DFT results

r²SCAN+rVV10 with HSE06 band edges run on C2/m MgV2O6(10-1)/Fm-3m CaF2(110) heterojunction, lattice match 4 finished: valence offset (film less substrate) = 1.56 eV, conduction offset (film less substrate) = -3.95 eV
r²SCAN+rVV10 with HSE06 band edges run on P-3m1 La2O3(0001)/F-43m GaP(111)B heterojunction finished: valence offset (film less substrate) = -2.39 eV, conduction offset (film less substrate) = 0.671 eV